Computed values

According to DFT (PBEsol), Hf2SnVO8 (Cmm2) has a B$_{0}$ of 219 GPa. In the lab, Rh (Fm-3m) shows a bulk modulus of 270.4 GPa (298 K, isothermal). At the DFT (PBEsol) level, Rh shows a B$_{0}$ of 297 GPa. At the PET-OMAD-S (machine-learned potential) level, AgRhSe$_{2}$ (silver rhodium selenide) (R-3m) shows a B$_{0}$ of 83 GPa. According to HSE06 hybrid DFT, TaAu$_{5}$ intermetallic (C2/m) has a B$_{0}$ of 154 GPa.